Compound; Symmetry; Method; Remark; Result
C6H8CdN10S2; P21/c; r²SCAN+rVV10; -; splitting of the top two valence bands 0.00 eV
orthorhombic Ca3IBr5; Cmmm; r²SCAN+rVV10; -; calculated band gap 4.47 eV
ZrNb2Ru5B2; Cmmm; r2SCAN meta-GGA; -; "absorption cross section per unit volume of a small sphere in water from 400 to 700 nm 6.2 μm²/μm³; absorption cross section per unit volume of a small sphere in water from 700 to 1350 nm 1.7 μm²/μm³"
NiPt2Se4; Fd-3m; r2SCAN meta-GGA; -; "interband imaginary permittivity ε″ at 3 eV 10; interband imaginary permittivity ε″ at 5 eV 7.6"
Ca3Ni4Si4N3; I4/mmm; r2SCAN meta-GGA; -; "C11 165 GPa; C12 107 GPa; C13 96.2 GPa; C33 289 GPa; C44 69.9 GPa; C66 83.2 GPa"
Sr2Pd3GeSb4; P-4m2; r2SCAN meta-GGA; -; "unscreened plasma energy of the conduction electrons 3.66 eV; lowest unscreened intraband plasma energy over electric-field directions 1.69 eV; lowest-energy plasmon 13.38 eV; percentage of solar radiation absorbed by an opaque slab 45 %; visible light transmission (VLT) through a 10 nm film 34 %; width of the hyperbolic frequency range 0.00 eV"
C8H7NO4S; P-1; r²SCAN+rVV10; -; "C11 16.8 GPa; C12 7.6 GPa; C13 8.5 GPa; C22 45.4 GPa; C23 17.5 GPa; C33 29.1 GPa"
Zr2CoNiSb2; I-42d; HSE06 hybrid DFT; -; calculated band gap 0.00 eV
orthorhombic MoScSi; Pnma; r2SCAN meta-GGA; -; "interband imaginary permittivity ε″ at 3 eV 18; interband imaginary permittivity ε″ at 5 eV 8.0"
monoclinic AlCo4Fe; C2/m; r2SCAN meta-GGA; metallic, and in good metals electrons carry most of the heat; "Pugh ratio (K/G) 1.76; longitudinal speed of sound 6.40 km s⁻¹; transverse speed of sound 3.64 km s⁻¹; Debye sound velocity v_D 4.05 km s⁻¹; T_Debye 535 K; κ_min 1.5 W/mK"
monoclinic CdHgRbBr5; C2/c; r²SCAN+rVV10; -; "rubidium 4p occupation number per atom 6.0; mean energy of the filled rubidium 4p states measured from the valence band edge -9.09 eV; mercury 5d occupation number per atom 10; mean energy of the filled mercury 5d states measured from the valence band edge -5.48 eV; cadmium 4d occupation number per atom 10; mean energy of the filled cadmium 4d states measured from the valence band edge -7.09 eV"
Sc5RuCu4; P4/mmm; r2SCAN meta-GGA; -; "Sc–Ru nearest-neighbor distance 2.75 Å; Sc–Cu nearest-neighbor distance 2.79 Å"
stillwellite-type PrGeBO5; P31; r2SCAN meta-GGA; -; "C11 233 GPa; C12 95.9 GPa; C13 99.0 GPa; C33 287 GPa; C44 68.1 GPa; C14 -6.1 GPa"
monoclinic C7H4IN; P21/c; r²SCAN+rVV10; -; "m_h* along b 1.8 m₀; hole effective mass at 10 degrees from the crystallographic a direction 9.6 m₀"
tetragonal AlRh2Mg2; P4/mbm; r2SCAN meta-GGA; -; E_f -0.65 eV per atom
KLaSe2; P63/mmc; r²SCAN+rVV10; -; "density of states effective mass for electrons 1.6 m₀; effective DOS N_c (T = 300 K) 4.9e+19 cm^-3; splitting between the lowest and second-lowest conduction bands 0.24 eV; hole effective mass m_p* 1.3 m₀; density-of-states mass m_d* for holes 4.9 m₀; effective DOS N_v (T = 300 K) 2.7e+20 cm^-3"
tetragonal PtBa2O4; I4/mmm; r2SCAN meta-GGA; -; volume 15.7 Å3/atom
monoclinic PbLiNaO3; C2/m; r2SCAN meta-GGA; -; "zz component of the Na electric-field-gradient tensor in its principal axis system -0.21 ×10²¹ V/m²; η of the EFG at Na 0.87; absolute value of eQV_zz/h at the sodium nucleus 0.528 MHz; highest zero-field quadrupole resonance frequency of the Na nuclei 0.296 MHz; zz component of the Pb electric-field-gradient tensor in its principal axis system 7.30 ×10²¹ V/m²; η of the EFG at Pb 0.35"
hexagonal SnIrCa; P-62m; r2SCAN meta-GGA; -; "L* value 81; color coordinate a* 1; yellowness (b*) 7; C* (CIELAB color) 7"
cubic RhNiMgGe; F-43m; r2SCAN meta-GGA; -; "interband imaginary permittivity ε″ at 0.5 eV 41; interband imaginary permittivity ε″ at 0.75 eV 16; interband imaginary permittivity ε″ at 1 eV 11; interband imaginary permittivity ε″ at 1.25 eV 10; interband imaginary permittivity ε″ at 1.5 eV 9.9; interband imaginary permittivity ε″ at 2 eV 12"
Co5MnSe8; F-43m; r2SCAN meta-GGA; -; "width of the fully spin-polarized energy window below the VBM 0.20 eV; energy separation between the spin-up and spin-down conduction band minima 0.30 eV"
La4SiBi2; I-42d; r²SCAN+rVV10; -; "average Bader volume of La 25.9 Å^3; average Bader volume of Si 36.3 Å^3; average Bader volume of Bi 43.1 Å^3"
Pd8Sb2As; C2/m; r2SCAN meta-GGA; -; bulk modulus 147 GPa
tetragonal AuPd14Mn; P4/mmm; r2SCAN meta-GGA; -; "C11 269 GPa; C12 102 GPa; C13 158 GPa; C33 217 GPa; C44 78.4 GPa; C66 32.1 GPa"